A neutral Ni-site vacancy in Cu3Au-type PtNi3 (32-atom simulation cell) was studied in DFT (PBE), where its average outward relaxation of the first-neighbor shell around the defect equals -0.020 Å and its largest atomic shift in the host crystal equals 0.039 Å.

A neutral Co-site vacancy (site 1 of 2) in NiCo3Si8 (space group I4/mmm) (24-atom simulation cell) was studied in DFT-LDA, where its average outward relaxation of the first-neighbor shell around the defect equals -0.054 Å and its largest atomic shift in the host crystal equals 0.082 Å.

A neutral Pd vacancy in LaPd2As2 (space group I4/mmm) (25-atom cell) was studied in DFT (PBE), where its average outward relaxation of the first-neighbor shell around the defect equals -0.135 Å and its largest atomic shift in the host crystal equals 0.154 Å.

Within DFT (PBE), a neutral Ni-site vacancy in CaF2-type NiSi2 (24-atom simulation cell) is found to have an average outward relaxation of the first-neighbor shell around the defect of -0.084 Å and a largest atomic shift in the host crystal of 0.157 Å.

A neutral Zn-on-Mn antisite in MnZn (space group Pm-3m) (32-atom cell) was studied in DFT (PBEsol), where its average outward relaxation of the first-neighbor shell around the defect equals 0.017 Å and its largest atomic shift in the host crystal equals 0.017 Å.

Within DFT (PBE), a neutral In-site vacancy (site 1 of 2) in ordered In0.5Ga0.25Al0.25N (space group P3m1) (32-atom simulation cell) is found to have an average outward relaxation of the first-neighbor shell around the defect of 0.128 Å and a largest atomic shift in the host crystal of 0.218 Å.

Within DFT (PBEsol), a neutral Si-on-Ti antisite (site 1 of 2) in ZrTi3Si8 (space group C222) (24-atom cell) is found to have an average outward relaxation of the first-neighbor shell around the defect of 0.083 Å and a largest atomic shift in the host crystal of 0.172 Å.

Within r2SCAN meta-GGA, a neutral S vacancy (next to 1 Mo and 2 Re) in MoReS2Te2 (space group Imm2) (24-atom cell) is found to have an average outward relaxation of the first-neighbor shell around the defect of -0.032 Å and a largest atomic shift in the host crystal of 0.096 Å.

A neutral Te-site vacancy (site 5 of 6) in HgCd5Te6 (space group P3m1) (36-atom simulation cell) was studied in DFT (PBE), where its average outward relaxation of the first-neighbor shell around the defect equals -0.084 Å and its largest atomic shift in the host crystal equals 1.303 Å.

Within DFT (PBE), a neutral Tl-site vacancy in rock-salt TlI (32-atom simulation cell) is found to have an average outward relaxation of the first-neighbor shell around the defect of 0.054 Å and a largest atomic shift in the host crystal of 0.080 Å.

Within DFT (PBE), a neutral Al-site vacancy (site 2 of 2) in ordered Ga0.6Al0.4As (space group R3m) (40-atom simulation cell) is found to have an average outward relaxation of the first-neighbor shell around the defect of -0.160 Å and a largest atomic shift in the host crystal of 0.271 Å.

A neutral P vacancy in TaNbAsP (space group Imm2) (36-atom cell) was studied in r2SCAN meta-GGA, where its average outward relaxation of the first-neighbor shell around the defect equals 0.024 Å and its largest atomic shift in the host crystal equals 0.060 Å.

A neutral In-on-Al antisite (site 1 of 2) in InGaAl2O6 (space group Cm) (30-atom cell) was studied in DFT (PBEsol), where its average outward relaxation of the first-neighbor shell around the defect equals 0.224 Å and its largest atomic shift in the host crystal equals 0.234 Å.

Within DFT (PBEsol), a neutral Sb-site vacancy in Co2Sb (space group P4/nmm) (24-atom simulation cell) is found to have an average outward relaxation of the first-neighbor shell around the defect of -0.080 Å and a largest atomic shift in the host crystal of 0.159 Å.

Within r2SCAN meta-GGA, a neutral Au-on-Ge antisite (site 2 of 2) in AuK3Ge4 (space group Pmmn) (32-atom simulation cell) is found to have an average outward relaxation of the first-neighbor shell around the defect of -0.006 Å and a largest atomic shift in the host crystal of 0.257 Å.

Within DFT (PBEsol), a neutral Si-site vacancy in ZrCo2Si2 (space group I4/mmm) (25-atom simulation cell) is found to have an average outward relaxation of the first-neighbor shell around the defect of -0.142 Å and a largest atomic shift in the host crystal of 0.187 Å.

A neutral Ni-site vacancy (site 1 of 2) in ordered NiGe0.5Si0.5 (space group P21/m) (32-atom simulation cell) was studied in DFT (PBE), where its average outward relaxation of the first-neighbor shell around the defect equals -0.040 Å and its largest atomic shift in the host crystal equals 0.126 Å.

A neutral Mn-site vacancy in NiMnF4 (space group Cmmm) (24-atom simulation cell) was studied in DFT (PBEsol), where its average outward relaxation of the first-neighbor shell around the defect equals 0.128 Å and its largest atomic shift in the host crystal equals 0.205 Å.

A neutral Zr-site vacancy in TaZrC2 (space group R-3m) (28-atom simulation cell) was studied in DFT (PBEsol), where its average outward relaxation of the first-neighbor shell around the defect equals 0.053 Å and its largest atomic shift in the host crystal equals 0.078 Å.

A neutral Zn-site vacancy in ordered Hg0.5Zn0.5Te (space group P-4m2) (32-atom simulation cell) was studied in DFT (PBEsol), where its average outward relaxation of the first-neighbor shell around the defect equals -0.209 Å and its largest atomic shift in the host crystal equals 0.219 Å.

Within DFT (PBEsol), a neutral Ta-site vacancy in NbTaTiN3 (space group Pmm2) (24-atom simulation cell) is found to have an average outward relaxation of the first-neighbor shell around the defect of 0.107 Å and a largest atomic shift in the host crystal of 0.138 Å.

A neutral Ti-site vacancy in Al6TaTi (space group P4/mmm) (32-atom simulation cell) was studied in r2SCAN meta-GGA, where its average outward relaxation of the first-neighbor shell around the defect equals -0.010 Å and its largest atomic shift in the host crystal equals 0.113 Å.

A neutral Al-on-La antisite in AlLaO3 (space group I4/mcm) (40-atom simulation cell) was studied in DFT (PBE), where its average outward relaxation of the first-neighbor shell around the defect equals -0.072 Å and its largest atomic shift in the host crystal equals 0.540 Å.

Within DFT (PBE), a neutral As-on-P antisite in Al3PAs2 (space group P3m1) (24-atom cell) is found to have an average outward relaxation of the first-neighbor shell around the defect of 0.057 Å and a largest atomic shift in the host crystal of 0.072 Å.